Compound; Symmetry; Case; Functional; Result
AgGaTeS; Cc; Ti on Ga's site; the study of a defect (r2SCAN+rVV10, against HSE06's band edges); E_f(defect) at EF = (EV + EC)/2 for the most favorable chemical potentials 1.41 eV
Ge4TeSe3; No. 31; P substituting for Te (PTe); the study of a defect (r2SCAN+rVV10, against HSE06's band edges); "E_f(defect) at EF = (EV + EC)/2 for the most favorable chemical potentials 0.19 eV; defect formation energy E_f (most stable site, EF at mid-gap, growth conditions favoring the defect) 0.19 eV"
β-gallium oxide; -; interstitial P (P_i); the study of a defect (r2SCAN, against HSE06's band edges); "E_f(defect) at EF = (EV + EC)/2 for the most favorable chemical potentials 0.96 eV; ΔEf of the interstitial (EF at mid-gap, μ of the pure element) 0.31 eV"
α-zirconium tungstate; -; interstitial Na (Na_i); the study of a defect (r2SCAN, against HSE06's band edges, with one trapped carrier's self-interaction removed); "E_f(defect) at EF = (EV + EC)/2 for the most favorable chemical potentials -0.18 eV; ΔEf of the interstitial (EF at mid-gap, μ of the pure element) -2.87 eV"
rhombohedral lanthanum aluminate; -; interstitial Pd (Pd_i); the study of a defect (r2SCAN, against HSE06's band edges); "E_f(defect) at EF = (EV + EC)/2 for the most favorable chemical potentials 6.79 eV; ΔEf of the interstitial (EF at mid-gap, μ of the pure element) 6.79 eV"
Hg3CdSe4; No. 31; interstitial Be (Be_i); the study of a defect (r2SCAN, against HSE06's band edges); "E_f(defect) at EF = (EV + EC)/2 for the most favorable chemical potentials 0.22 eV; ΔEf of the interstitial (EF at mid-gap, μ of the pure element) -1.13 eV"
Zr3O3N2; No. 63; Mg substituting for Zr (MgZr); the study of a defect (r2SCAN, against HSE06's band edges, with one trapped carrier's self-interaction removed); E_f(defect) at EF = (EV + EC)/2 for the most favorable chemical potentials 2.56 eV
Sc11Nb3O24; No. 1; Sn substituting for Sc (SnSc); the study of a defect (r2SCAN, against HSE06's band edges, with one trapped carrier's self-interaction removed); E_f(defect) at EF = (EV + EC)/2 for the most favorable chemical potentials -0.38 eV
AgIn2AsS2; No. 119; interstitial Zn (Zn_i); the study of a defect (r2SCAN+rVV10, against HSE06's band edges); "E_f(defect) at EF = (EV + EC)/2 for the most favorable chemical potentials 1.00 eV; ΔEf of the interstitial (EF at mid-gap, μ of the pure element) -0.12 eV"
Ga4SnSb2Te; No. 121; interstitial Li (Li_i); the study of a defect (r2SCAN+rVV10, against HSE06's band edges); "E_f(defect) at EF = (EV + EC)/2 for the most favorable chemical potentials 0.88 eV; ΔEf of the interstitial (EF at mid-gap, μ of the pure element) -0.47 eV"
B2C18O4F12; No. 14; interstitial Co (Co_i); the study of a defect (r2SCAN+rVV10, against HSE06's band edges); "E_f(defect) at EF = (EV + EC)/2 for the most favorable chemical potentials 3.76 eV; ΔEf of the interstitial (EF at mid-gap, μ of the pure element) 1.97 eV"
In7AlSb8; No. 216; interstitial Ag (Ag_i); the study of a defect (r2SCAN+rVV10, against HSE06's band edges); "E_f(defect) at EF = (EV + EC)/2 for the most favorable chemical potentials 0.94 eV; ΔEf of the interstitial (EF at mid-gap, μ of the pure element) 0.94 eV"
Nd3S2Br5; Pnma; interstitial H; the study of a defect (r2SCAN+rVV10, against HSE06's band edges); E_f(defect) at EF = (EV + EC)/2 for the most favorable chemical potentials 1.50 eV
AgGaTeSe; No. 24; interstitial N (N_i); the study of a defect (r2SCAN+rVV10, against HSE06's band edges, with one trapped carrier's self-interaction removed); "E_f(defect) at EF = (EV + EC)/2 for the most favorable chemical potentials 3.24 eV; ΔEf of the interstitial (EF at mid-gap, μ of the pure element) 2.21 eV"
Si2ON2; Cmc21; interstitial Al; the study of a defect (r2SCAN, against HSE06's band edges); "E_f(defect) at EF = (EV + EC)/2 for the most favorable chemical potentials 5.35 eV; ΔEf of the interstitial (EF at mid-gap, μ of the pure element) 4.07 eV"
BeZnGe2As4; No. 121; interstitial Mg (Mg_i); the study of a defect (r2SCAN, against HSE06's band edges); "E_f(defect) at EF = (EV + EC)/2 for the most favorable chemical potentials 1.70 eV; ΔEf of the interstitial (EF at mid-gap, μ of the pure element) 0.63 eV"
Ag2MgSiTe4; No. 82; interstitial H (H_i); the study of a defect (r2SCAN+rVV10, against HSE06's band edges); E_f(defect) at EF = (EV + EC)/2 for the most favorable chemical potentials 1.57 eV
bixbyite indium oxide; No. 206; interstitial Ag (Ag_i); the study of a defect (r2SCAN, against HSE06's band edges); "E_f(defect) at EF = (EV + EC)/2 for the most favorable chemical potentials 2.31 eV; ΔEf of the interstitial (EF at mid-gap, μ of the pure element) 2.31 eV"
MgZn4Te5; No. 156; Ag substituting for Zn (AgZn); the study of a defect (r2SCAN+rVV10, against HSE06's band edges, with one trapped carrier's self-interaction removed); E_f(defect) at EF = (EV + EC)/2 for the most favorable chemical potentials 0.05 eV
Al7BN8; No. 8; interstitial Cl (Cl_i); the study of a defect (r2SCAN, against HSE06's band edges); "E_f(defect) at EF = (EV + EC)/2 for the most favorable chemical potentials 5.57 eV; ΔEf of the interstitial (EF at mid-gap, μ of the pure element) 3.93 eV"
YAl2N3; No. 36; interstitial Cu (Cu_i); the study of a defect (r2SCAN, against HSE06's band edges); "E_f(defect) at EF = (EV + EC)/2 for the most favorable chemical potentials 3.17 eV; ΔEf of the interstitial (EF at mid-gap, μ of the pure element) 3.17 eV"
SnPOF7; No. 61; vanadium substituting for Sn; the study of a defect (r2SCAN+rVV10, against HSE06's band edges); E_f(defect) at EF = (EV + EC)/2 for the most favorable chemical potentials -0.11 eV
InAlN2; No. 26; interstitial Co (Co_i); the study of a defect (r2SCAN, against HSE06's band edges); "E_f(defect) at EF = (EV + EC)/2 for the most favorable chemical potentials 2.92 eV; ΔEf of the interstitial (EF at mid-gap, μ of the pure element) 2.87 eV"
Mg2Ti3O8; No. 186; interstitial Co (Co_i); the study of a defect (r2SCAN, against HSE06's band edges); "E_f(defect) at EF = (EV + EC)/2 for the most favorable chemical potentials -1.15 eV; ΔEf of the interstitial (EF at mid-gap, μ of the pure element) -1.15 eV"
tungsten diselenide (WSe2); No. 194; interstitial Ni (Ni_i); the study of a defect (r2SCAN+rVV10, against HSE06's band edges); "E_f(defect) at EF = (EV + EC)/2 for the most favorable chemical potentials 1.11 eV; ΔEf of the interstitial (EF at mid-gap, μ of the pure element) 1.11 eV"
AgZnInSe3; No. 8; interstitial Na (Na_i); the study of a defect (r2SCAN+rVV10, against HSE06's band edges); "E_f(defect) at EF = (EV + EC)/2 for the most favorable chemical potentials 1.08 eV; ΔEf of the interstitial (EF at mid-gap, μ of the pure element) -0.98 eV"
4H-silicon carbide; -; Fe substituting for Si (FeSi); the study of a defect (r2SCAN, against HSE06's band edges); "E_f(defect) at EF = (EV + EC)/2 for the most favorable chemical potentials 3.16 eV; defect formation energy E_f (most stable site, EF at mid-gap, growth conditions favoring the defect) 3.16 eV"
zincblende aluminum phosphide; No. 216; Li substituting for Al (LiAl); the study of a defect (r2SCAN, against HSE06's band edges, with one trapped carrier's self-interaction removed); E_f(defect) at EF = (EV + EC)/2 for the most favorable chemical potentials 2.30 eV
ZnBeS2; No. 160; Ge substituting for S (GeS); the study of a defect (r2SCAN, against HSE06's band edges); "E_f(defect) at EF = (EV + EC)/2 for the most favorable chemical potentials 2.96 eV; defect formation energy E_f (most stable site, EF at mid-gap, growth conditions favoring the defect) 2.96 eV"
MgZnSi2As4; No. 82; Fe substituting for Si (FeSi); the study of a defect (r2SCAN, against HSE06's band edges); E_f(defect) at EF = (EV + EC)/2 for the most favorable chemical potentials 1.09 eV
Cu2HgIn2S5; No. 8; Au substituting for Hg (AuHg); the study of a defect (r2SCAN, against HSE06's band edges); E_f(defect) at EF = (EV + EC)/2 for the most favorable chemical potentials 0.69 eV
Sr2Bi2Se5; No. 164; interstitial O (O_i); the study of a defect (r2SCAN+rVV10, against HSE06's band edges); "E_f(defect) at EF = (EV + EC)/2 for the most favorable chemical potentials 1.03 eV; ΔEf of the interstitial (EF at mid-gap, μ of the pure element) -0.94 eV"